{"compound": "Sr2Ni2AsP", "space_group": "P-6m2", "method": "r²SCAN", "real relative permittivity (n² − k²) at 633 nm": 0.54, "ε″(633 nm)": 6.2}
{"compound": "tetragonal MnPt6In", "space_group": "No. 123", "method": "r²SCAN", "V/N [Å^3/atom]": 15.6}
{"compound": "Ni5Rh6Pt", "space_group": "Cmmm", "method": "r²SCAN", "mean Bader basin volume V_Bader of Ni [Å^3]": 10.5, "mean Bader basin volume V_Bader of Rh [Å^3]": 14.2, "mean Bader basin volume V_Bader of Pt [Å^3]": 16.1}
{"compound": "triclinic La3OsO8", "space_group": "No. 2", "method": "r²SCAN", "largest on-site spin moment (sphere-integrated) [Bohr magnetons]": 0.36}
{"compound": "BaCu4Sn2", "space_group": "I4/mcm", "method": "r²SCAN", "Sn 5p orbital occupancy per atom": 3.6, "centroid of the occupied Sn 5p PDOS (E_F = 0) [eV]": -2.81}
{"compound": "monoclinic Ag3FePd3O8", "space_group": "No. 12", "method": "HSE06", "theoretical bandgap [eV]": 0.00}
{"compound": "SrPd6Si6", "space_group": "Ibam", "method": "r²SCAN", "Pd 4d orbital occupancy per atom": 9.3, "centroid of the occupied Pd 4d PDOS (E_F = 0) [eV]": -4.04, "Si 3p orbital occupancy per atom": 2.8, "centroid of the occupied Si 3p PDOS (E_F = 0) [eV]": -4.42}
{"compound": "monoclinic LiNbTe3O12", "space_group": "No. 3", "method": "r²SCAN", "energy offset between the first and second valence bands [eV]": 0.17}
{"compound": "tetragonal Au5Al3", "space_group": "No. 123", "method": "r²SCAN", "interband contribution to ε_2 at 0.5 eV": 73, "interband contribution to ε_2 at 0.75 eV": 47, "interband contribution to ε_2 at 1 eV": 28, "interband contribution to ε_2 at 1.25 eV": 27, "interband contribution to ε_2 at 1.5 eV": 25, "interband contribution to ε_2 at 2 eV": 19}
{"compound": "orthorhombic BaAg2SiTe4", "space_group": "No. 23", "method": "r2SCAN+rVV10", "CIELAB lightness L*": 64, "color coordinate a*": -1, "CIELAB yellow-blue coordinate b*": -4, "metric chroma C*_ab": 4}
{"compound": "orthorhombic C2H2O4Pb", "space_group": "No. 19", "method": "r2SCAN+rVV10", "DOS effective mass m_d* of the conduction band [m_0]": 12, "electron effective density of states (Nc) at room temperature [cm^-3]": 1.1e+21, "energy offset of the second conduction band from the first [eV]": 0.00, "m_h [m_0]": 1.5, "valence-band density-of-states effective mass [m_0]": 1.8, "300 K effective density of valence-band states N_V [cm^-3]": 6.1e+19}
{"compound": "YTiSi2O7", "space_group": "C2", "method": "r2SCAN+U", "electron effective mass perpendicular to the ab plane [m_0]": 22, "b-axis electron effective mass [m_0]": 37, "electron effective mass along a [m_0]": 39}